crystal, space group, system, method, result
sulvanite-type copper tantalum telluride, -, "Dy incorporated on the Cu sublattice, under the most favorable growth conditions for the defect", r2SCAN+rVV10 with HSE06 band edges, E_form at the VBM (q = +2) 1.41 eV; E_form at the VBM (q = +1) 1.89 eV; E_form at the VBM (q = 0) 3.08 eV; E_form at the VBM (q = -1) 4.64 eV; E_form at the VBM (q = -2) 6.80 eV
Bi4Hf3Zr, No. 59, -, r2SCAN+rVV10, bulk interlayer spacing 6.96 angstrom; minimum interlayer atom–atom distance 3.74 angstrom
Pt0.75Rh0.25, No. 225, random solid solution, r²SCAN, "enthalpy of mixing -9.2 meV atom⁻¹; Ω (regular solution model) -0.049 eV per shared site; density 19.16 g/cm³; deviation from Vegard's law, (V − V_Vegard)/V_Vegard 0.1 %"
AgCrHfS4, Imma, "(001) surface, ending in Ag over Cr2S4, from the bulk band edges", HSE, CBM depth below vacuum 4.43 eV